First-principles data

DFT (PBEsol) gives the (001) surface plane of LaGa<sub>3</sub> (C2/m, monoclinic) (13.9 Å thick layer) a work function of 3.9 eV.
HISS+SOC gives a thin film exposing the (010) face of Ca<sub>2</sub>PdAu (~9 Å thick, indexed on the ordered crystal's axes, outermost Au replaced by Pt) a work function of 3.0 eV.
r2SCAN+SOC predicts that the (100) surface of La3Si2C2 (I4/mmm) (9.5 Å film) has a work function of 3.2 eV.
DFT (r2SCAN) predicts that the (11-20) surface plane of Au<sub>2</sub>SnSb (R3m, rhombohedral) (8.3 Å thick layer) has a work function of 4.3 eV.